{"compound": "tetragonal Cs₂MgH₄", "space_group": "I4/mmm", "system": "under biaxial strain of -1.2% in the (100) plane", "method": "DFT-PBEsol", "strain energy per atom [meV per atom]": 0.653, "average in-plane stress (σxx + σyy)/2 (tensile > 0) [GPa]": -0.480}
{"compound": "hexagonal ZrTi", "space_group": "P-6m2", "system": "superlattice, 3/3 stacking", "method": "optPBE-vdW", "cell volume per atom [A^3/atom]": 20.4}
{"compound": "triclinic AgO₂F₆", "space_group": "P-1", "system": "pressure: 1 GPa", "method": "vdW-DF-C09", "maximum local spin moment [Bohr magnetons]": 0.443}
{"compound": "rhombohedral Cu₂SnBr₆", "space_group": "R-3", "method": "rVV10", "computed bandgap [eV]": 0.00}